Computed values

Task: estimate the TPSS result for NbVAu (Cmmm) (remark: doubtful: it includes the strain energy of another functional's geometry).
Answer: alloy formation enthalpy from the Fmmm parent compounds Nb₂Au and V₂Au 19.43 meV atom⁻¹

Task: estimate the optB88-vdW result for Au2 Nb3 V1 (Amm2, orthorhombic) (remark: doubtful: it includes the strain energy of another functional's geometry).
Answer: alloy formation enthalpy from the Fmmm parent compounds Nb₂Au and V₂Au 18.36 meV atom⁻¹